First-principles data

At the PBEsol level, monoclinic As1 Na1 S2 (#6) shows a formation energy of -0.58 eV per atom.